DFT results

formula & space group & theory & remark & formation energy [eV per atom] \\
\hline
TaCuSi & No. 194 & SevenNet-0 (machine-learned potential) & - & -0.2 \\
W2TiSe6 & P-6m2 & TM & doubtful: it includes the strain energy of another functional's geometry & -0.7 \\
Hf2RhPd3 & P4mm & PET-MAD-S 1.6 (machine-learned potential) & - & -0.8 \\
V$_2$W$_7$ & No. 164 & hybrid DFT (HSE06) & doubtful: it includes the strain energy of another functional's geometry & -0.1 \\